Calculated properties

| Crystal | Space group | Case | Theory | net spin moment [Bohr magnetons per atom] |
|---|---|---|---|---|
| ZnNi2Sb | Fm-3m, no. 225 | lattice fixed to that of MgNi2Sb | OFR2 | 0.00 |